Calculated properties

When N,N'-diisopropylformamidine adsorbed on α-cristobalite SiO2(101) with 4.9 single silanols per nm² (coverage 0.61 per nm², intact) is calculated with ωB97M-V//r2SCAN+rVV10 (remark: the same calculation in r2SCAN+rVV10 missed its lab check), the adsorption energy (negative if bound) is -1.16 eV.

We ran DFT (PBEsol) on a Σ = 13, (431)[-111] symmetrical tilt boundary in f.c.c. Rh (remark: the same calculation in r2SCAN missed its lab check) and found that its grain boundary energy is 1.766 J/m².

When surface-bound BO on silicon-terminated C54-TiSi2(111) is calculated with RPBE//rev-vdW-DF2 (remark: the same calculation in rev-vdW-DF2 missed its lab check), the formation energy (against BH3(g), H2O(g) and H2(g)) is -1.12 eV.

When HCO adsorbed on Mo(110) with an O precoverage of 6.2 nm⁻² (in-plane cell area 1.12 nm²) is calculated with rev-vdW-DF2, the net Bader charge on the adsorbate is -1.00 e, the work function change on adsorption is 0.04 eV and the highest harmonic wavenumber of the adsorbate is 2944 cm-1.

We ran LAK on r2SCAN geometries on an O atom (bonded to 2 Ga and 1 Zn; 3.80 Å from the defect) at an O vacancy (charge 0; the missing O was bonded to 3 Ga; nearest metals Ga at 1.4 Å, Ga at 1.6 Å, Ga at 2.3 Å, Ga at 3.4 Å and Zn at 3.4 Å) in amorphous gallium zinc oxide with an atomic Ga:Zn ratio of 2:1 (remark: such values missed their lab check; a learned potential made the glass) and found that its quadrupole coupling C_Q of ¹⁷O is 4.87 MHz.

When interstitial hydrogen in amorphous indium zinc oxide (In:Zn = 1:2) (charge state +1, H forms a hydroxyl on an O with two Zn neighbours (2.05, 2.10 Å) and one In (2.30 Å), nearest other O 2.44 Å from H) is calculated with r2SCAN meta-GGA (remark: a learned potential made the glass; this method's wavenumbers just missed their lab check), the harmonic O-H stretch wavenumber is 3677 cm-1, the O-H bond length is 0.969 Å and the Bader charge of H is 0.55 e.

When the gas-phase reaction HfCpCl3 + SiH3OH → Hf(OSiH3)Cl3 + CpH (second reactant: a molecular model of a lone silanol, in its smallest model; surface modeled: silica) is calculated with PW6B95-D3(BJ)//ωB97X-D3(BJ) (remark: not checked against measurements), the reaction enthalpy at 298 K is 11.5 kJ/mol.

We ran optB88-vdW//rev-vdW-DF2 on AlHF2 adsorbed on Al-terminated Al3Ta(110) (remark: the same calculation in rev-vdW-DF2 missed its lab check on binding energies) and found that its harmonic free energy of adsorption at 10 Pa (200 °C) is -0.78 eV, its harmonic free energy of adsorption at 10 Pa (300 °C) is -0.52 eV and its harmonic free energy of adsorption at 10 Pa (400 °C) is -0.26 eV.

We ran r2SCAN+rVV10//rev-vdW-DF2 on the reaction Cu(dmap)2* → Cu(dmap)* + dmap* on Al-terminated θ-CuAl2(001) precovered with 3.8 CH3 per nm² (1.83 nm² cell, dmap: 1-dimethylamino-2-propoxide) (remark: the same calculation in rev-vdW-DF2 missed its lab check on clean surfaces' barriers; the saddle has no imaginary mode on a rigid slab; the surface itself rearranges; the layer rearranges into a higher form than its reference, and a lower one may exist; the search may have missed a lower arrangement of the layer; it binds differently on the clean surface) and found that its energy of the transition state less that on the clean surface, both relative to the gas is -0.22 eV.

When a Ga atom (bonded to 5 O; 3.94 Å from the defect) at interstitial H (charge -1; as a hydroxyl; nearest metals Ga at 2.5 Å, Ga at 2.6 Å, Ga at 2.6 Å, Ga at 2.7 Å and Ga at 3.0 Å) in amorphous Ga2O3 is calculated with r2SCAN meta-GGA (remark: not checked against measurements; a learned potential made the glass; metals trap two of the electrons, and in HSE06 such forms are almost never as stable as charge +1; without the cell's charged background, about 0.2 eV higher per unit of positive charge; with the core hole its sign may differ), the initial-state Ga 1s binding-energy shift (relative to its element's mean in the defect-free film) is -0.10 eV and the initial-state Ga 1s binding-energy shift (relative to the same atom without the defect) is -0.07 eV.

We ran r2SCAN+rVV10//rev-vdW-DF2 on SiH3Br_ads → SiH2Br_ads + H_ads on silicon-terminated TaSi2(10-12) (remark: the same calculation in rev-vdW-DF2 missed its lab check; it probably has a faster way to split) and found that its activation barrier from the adsorbed reactant is 0.56 eV and its energy of the transition state relative to the gas-phase reactant is 0.21 eV.

We ran r2SCAN+rVV10 on a free-standing (110) film of 6 cation layers cut from monoclinic (P21/c) HfO2 (bare) (remark: not checked against measurements) and found that its mean cation Bader charge in cation layer 1 (counted from the surface, mean of both faces) is 2.58 e, its mean cation Bader charge in cation layer 2 (counted from the surface, mean of both faces) is 2.63 e and its mean cation Bader charge in cation layer 3 (counted from the surface, mean of both faces) is 2.64 e.

We ran rev-vdW-DF2 on cyclo[C(CHC)CH(O)CHCCHCH] adsorbed on Ru(10-11) and found that its shortest bond from adsorbate C to surface Ru is 2.05 Å, its shortest bond from adsorbate O to surface Ru is 1.97 Å, its longest C-C bond length within the adsorbate is 1.54 Å and its C-O bond length within the adsorbate is 1.42 Å.

We ran r2SCAN+rVV10 with PBEsol's Born charges and ε∞ on anatase TiO2 with 2 Sb for Ti and 2 N for O in 8 formula units (lowest arrangement found, stress-free, space group Pmm2, the ideal anatase cell's axes a ≤ b, single domain at 0 K and fixed strain) (remark: this method missed its lab check; a very soft mode makes the permittivity uncertain along one axis; functionals disagree over twofold along one direction; functionals disagree on whether it's polar; the cell is polar, so this may be a frozen ferroelectric's response) and found that its mean static permittivity is 73.4, its static permittivity along a is 49.0, its static permittivity along b is 151 and its static permittivity along c is 20.2.

We ran r2SCAN meta-GGA on H_O (one H on an O site) in amorphous In-Ga-Zn oxide with In:Ga:Zn = 1:3:2 (charge -1, H coordinated to Ga at 1.55 Å, nearest-neighbour O of H at 2.49 Å) (remark: a learned potential made the glass; this method's wavenumbers just missed their lab check) and found that its highest harmonic wavenumber of H is 1954 cm-1 and its Bader charge of H is -0.40 e.

When substitutional B at the Ti site 1.1 Å below the Si/Ti-terminated Ti5Si3(0001) surface (relaxed B position: off-site) is calculated with rev-vdW-DF2 (remark: this method missed its lab check on pure metals), the substitution energy (B taken from gaseous BH3 minus 3/2 H2, Ti returned to solid Ti) is 1.88 eV and the segregation energy (from the like site 3.8 Å deep, negative if this site is favored) is 0.02 eV.

When one Xe atom in phosphosilicate glass (P/Si molar ratio 0.125, simulated as Si32P4O74) (passing through a ring of 9 Si, 1 P and 10 O at one periodic cell's bottleneck, centred 2.3 Å from the nearest atom of the undisturbed structure, closest contact 2.79 Å between Xe of the gas and O of the glass) is calculated with r2SCAN on r2SCAN+rVV10 geometries (remark: not checked against measurements; the glass is a bond-switching model), the barrier to permeation (highest point of the easiest path through the glass, relative to the free gas) is 2.78 eV and the barrier to diffusion (highest point of the easiest path through the glass, relative to the lowest site) is 2.69 eV.

We ran ωB97M-V//ωB97X-D3(BJ) on the gas-phase dissociation tBuF → CH3CF(CH2)CH3 + H (parent molecule: tert-butyl fluoride) (remark: not checked against measurements) and found that its bond dissociation energy at 0 K is 4.38 eV.

When the reaction Al(N(CH3)2)(CH3)2* → Al(CH3)2* + N(CH3)2* on Al/Sc-terminated Al3Sc(111) is calculated with optB88-vdW//rev-vdW-DF2 (remark: this method puts whole depositions too far uphill), the reaction energy (each species adsorbed separately) is 0.25 eV.

When one boron atom incorporated on the nickel sublattice of NiSi at 5.0 Å below the Ni/Si-terminated (010) face (c > a > b cell setting) is calculated with rev-vdW-DF2 (remark: this method missed its lab check on pure metals), the substitution energy (B taken from gaseous BH3 minus 3/2 H2, Ni returned to ferromagnetic solid Ni) is 1.78 eV.

When the reaction Si-N + H2 → Si-H + H-N of one molecule with one Si-N bond in amorphous SiBCN with 8 at.% H (Si28B24N54C8H10 model) (one Si–N bond (1.97 Å, chosen for a low saddle-point energy), Si under attack 4-fold coordinated by N, leaving N shared by 1 B and 3 Si at 82°, 106° and 126° to the bond) is calculated with r2SCAN+rVV10 (remark: not checked against measurements; the glass is a bond-switching model; this glass's gap and easiest reactions may be those of defects), the energy of the molecule beside the bond before it reacts (relative to the free gas and the empty glass) is -0.12 eV.

When an O atom (bonded to 3 In and 1 Ga; 2.46 Å from the defect) at an O vacancy (charge 0; the missing O was bonded to 1 In, 2 Ga and 1 Zn; nearest metals Ga at 1.6 Å, In at 1.7 Å, Ga at 2.5 Å, Zn at 2.6 Å and In at 3.8 Å) in amorphous In-Ga-Zn oxide (In:Ga:Zn = 1:2:1) is calculated with HSE06 on r2SCAN geometries (remark: such values missed their lab check; a learned potential made the glass), the quadrupole coupling C_Q of ¹⁷O is 1.78 MHz.

When tetragonal P42/nmc HfO2 with Ba substituting 3.12% of the cation sites and charge-compensating vacancies on 1.56% of the O sites (on a (001) polar-phase template at -1% epitaxial strain, in its own energetically favored orientation, one Hf31BaO63 quasirandom configuration) is calculated with r2SCAN meta-GGA (remark: not checked against measurements; the tetragonal cell is distorted, and is tetragonal only on average), the shortest edge of the pseudocubic cell is 4.983 Å, the middle edge of the pseudocubic cell is 5.145 Å and the longest edge of the pseudocubic cell is 5.216 Å.

We ran CCSD(T)//ωB97X-D3(BJ) on the reaction PtH2(g) → PtH(g) + H(g) (remark: not checked against measurements; includes a large, rough spin-orbit shift) and found that its bond dissociation energy at 0 K is 3.13 eV.

We ran HSE06 hybrid DFT on the +2 charge state of the peroxide created when holes self-trap in amorphous 2:1:2 In-Ga-Zn oxide (within a few Å of a VBM O site (initial bond lengths: O–Zn 1.85 and 1.90 Å, O–In 2.11 Å), EF = E_CBM, vs. pristine film) (remark: a learned potential made the glass; not checked against measurements, and a related check on crystals missed; one site in one model) and found that its formation energy (charge +2) is 2.44 eV.

When an O atom (neighbours Ga at 1.82 Å (which has 4 O), In at 2.08 Å (5 O), In at 2.23 Å (6 O); 3.39 Å from the defect) at an O vacancy (charge 0; the missing O was bonded to 3 In and 1 Zn; nearest metals Zn at 1.7 Å, In at 1.8 Å, In at 2.2 Å, In at 2.6 Å and Zn at 3.5 Å) in a-In–Ga–Zn–O with cation ratio In:Ga:Zn = 2:1:1 is calculated with LAK on r2SCAN geometries (remark: such values missed their lab check; a learned potential made the glass), the quadrupole coupling C_Q of ¹⁷O is 3.75 MHz and the field-gradient asymmetry η is 0.64.

When ferroelectric orthorhombic (Pca2_1) Hf0.5Zr0.5O2(001) sandwiched between short-circuited Ni(001) electrodes (film thickness 8 cation planes, chemically ordered alloy, face-centered cubic nickel strained in-plane to match the film, atomically sharp interfaces, single-domain state, P measured from cubic fluorite) is calculated with r2SCAN+rVV10 (remark: not checked against measurements), the out-of-plane polarization in the film's middle as a share of the bulk's is 108 %.

We ran ωB97M-V without VV10//ωB97X-D3(BJ) on gaseous ZnMe(SMe) (name: (methanethiolato)(methyl)zinc) and found that its dipole moment is 1.72 D.

When cation-codoped polar orthorhombic HfO2 containing Lu (6.25% of cation sites) and Ta (6.25% of cation sites) (relaxed lattice parameters and positions (zero stress), one Hf28Lu2Ta2O64 SQS, no configurational averaging) is calculated with HSE06 hybrid DFT (remark: not checked against measurements), the lattice constant a is 5.248 Å, the lattice constant b is 5.039 Å and the lattice constant c is 5.067 Å.

We ran r2SCAN+rVV10 on perovskite SrZrO3 ((111) film at 0% biaxial strain, space group Pnma) (remark: not checked against measurements) and found that its strain energy relative to the stress-free cell is 0.5 meV per formula unit and its mean in-plane stress (positive if tensile) is 0.4 GPa.

When Si-terminated TiSi(210) (lattice constants b < c < a) with adsorbed SiBr2Cl2 is calculated with rev-vdW-DF2, the zero-point energy change on adsorption is 0.01 eV, the net Bader charge on the adsorbate is -0.13 e, the work function change on adsorption (one adsorbate per 0.97 nm²) is -0.33 eV and the highest harmonic wavenumber of the adsorbate is 576 cm-1.

When the gas-phase reaction [Mg(OiPr)2]2 → 2 Mg(OiPr)2 is calculated with a collision-limit estimate on ωB97M(2)//PBE0-D3(BJ) (remark: not checked against measurements), the log10 of an upper bound on the high-pressure rate constant in s⁻¹ (200 °C) is -11.3, the log10 of an upper bound on the high-pressure rate constant in s⁻¹ (300 °C) is -5.6 and the log10 of an upper bound on the high-pressure rate constant in s⁻¹ (400 °C) is -1.7.